According to HSE06, chlorine incorporated on the oxygen sublattice next to silicon incorporated on the zirconium sublattice in monoclinic ZrO2 (P21/c, no. 14) (charge 0, spin 1/2, on the O site with 3 Zr at a mean 2.09 Å, about C1 symmetry, nucleus: O with 4 Zr at 2.12 to 2.31 Å, 2.12 Å from the atom with the most spin) (remark: this charge is never the stable one) has an isotropic ¹⁷O HFCC of 1.26 MHz, a ¹⁷O dipolar hyperfine coupling T (A∥ = a_iso + 2T) of -6.47 MHz, a ¹⁷O quadrupole coupling constant of 0.28 MHz, a η of 0.64, a spin density integrated over the atom's Voronoi cell of 0.073 electrons and an integrated p spin density inside the atomic PAW sphere of 0.015 electrons. According to HSE06, aluminum incorporated on the gallium sublattice next to lithium incorporated on the gallium sublattice in wurtzite GaN (charge 0, spin 1, about C1 symmetry, nucleus: N with 3 Ga at 1.89 to 1.91 Å and 1 Li at 1.92 Å, 3.4 Å from the atom with the most spin) has an integrated p spin density inside the atomic PAW sphere of 0.046 electrons. At the transition-state theory on r²SCAN+rVV10 level, one N2 molecule in amorphous GeS2 network (at one cell's bottleneck, centred 2.48 Å from the nearest atom of the undisturbed glass, closest contact N to S 2.76 Å) (remark: not checked against measurements; a learned potential made the glass; one of the path's saddles is unconfirmed, so the barrier may be too low; uncertain by an order of magnitude or more; a real film may be far more permeable) shows a cell-specific log10 permeability (mol/(m s Pa), dilute gas, T = 25 °C) of -23.8, a cell-specific log10 permeability (mol/(m s Pa), dilute gas, T = 200 °C) of -20.4 and a cell-specific log10 permeability (mol/(m s Pa), dilute gas, T = 400 °C) of -18.6. According to LDA on r²SCAN+rVV10 geometries, a parallel-plate capacitor of wurtzite-type Al0.67Sc0.33N(0001) with both Mo(110) plates grounded (8 cation planes thick, ordered alloy with zigzag chains of the rarer cation, bcc Mo strained to fit the film, abrupt single-domain model, with 1/3 N removed for each outermost cation at its top interface, polarized away from the top interface) (remark: not checked against measurements; includes any change in the interface's reconstruction) has an energy change from the stoichiometric interface (relative to N2 at 0 K, uncorrected) of 2.44 eV per N removed. According to LDA, an α-In2Se3-type Al2S2Se monolayer ordered S-Al-S-Al-Se upward (relaxed from a polar start, fourfold metal below and sixfold above) (remark: not checked against measurements) has an E_v vs. top-surface vacuum level of -6.361 eV and a conduction band edge with respect to the vacuum level above the slab of -5.419 eV. According to r²SCAN+rVV10, an individual Ni adatom on the (2×1) reconstruction of Si(100) with all dimer atoms singly Cl-terminated (remark: the saddle lies beneath the surface) has a perpendicular height at the transition state for the most favourable hop, referenced to the clean surface's highest atom of -2.72 angstrom and a Bader charge at the transition state of the lowest-barrier hop of -0.84 e. According to rev-vdW-DF2, a single Re adatom on hydroxylated monoclinic HfO2(-111), with 2.3 terminal OH and 2.3 bridging OH per nm² (including any reaction with the surface) (remark: the same calculation in r2SCAN+rVV10 missed its lab check; may include a change of the surface itself; it reacts with the surface, and a lower structure may well be missing) has an energy released on adsorbing a free atom from vacuum (positive if exothermic) of 2.24 eV. According to rev-vdW-DF2, the reaction Si2H6* → SiH3SiH2* + H* on Ni-terminated δ-Ni2Si(100) (axes b < a < c) precovered with 13.4 Si per nm² (1.05 nm² cell) (remark: not checked against measurements; the surface itself rearranges) has a reaction energy at infinite separation of the adsorbed species of -1.39 eV.